Computed values

Compound  Symmetry  Case  Theory  Remark  Result
NaInSe2  I-42d  -  r2SCAN+rVV10  -  density 4.18 g cm⁻³; E_compound − E_competing phases 41 meV atom⁻¹; atomization energy per atom 3.27 eV/atom
CdBeO2 (cadmium beryllium oxide)  I-42d  -  r2SCAN+rVV10  -  splitting between the lowest and next conduction bands at the conduction band minimum 4.26 eV; minimum energy spacing between the highest and second-highest valence bands near the band edge 0.01 eV; hole effective mass in the lightest direction 2.16 m0; effective hole mass m_h* along the direction of largest mass 5.92 m0; abs(E_v↑ − E_v↓) 0.00 eV; VB1–VB2 splitting at the VBM 0.31 eV
MgHg2S3 (magnesium mercury sulfide)  Imm2  -  HSE  -  calculated electronic band gap 1.54 eV
fergusonite LuNbO4  -  -  r2SCAN+rVV10  -  net spin moment 0.00 μB/atom
antiperovskite Ni3CdN  -  (310)-oriented surface, spin-unpolarized  r²SCAN  -  WF 4.59 eV
Hf14ZrTaO32 (hafnium zirconium tantalum oxide)  P1  -  HSE  -  calculated electronic band gap 1.49 eV
HoAu3(NO2)4(NO3)16  P-1  (11-1)-oriented surface  r2SCAN+rVV10  may be polar  surface energy per unit area 0.28 J m⁻²
Sc5HfC4 (scandium hafnium carbide)  C2/m  (201)-oriented surface  r2SCAN+rVV10  -  surface energy per unit area 1.84 J m⁻²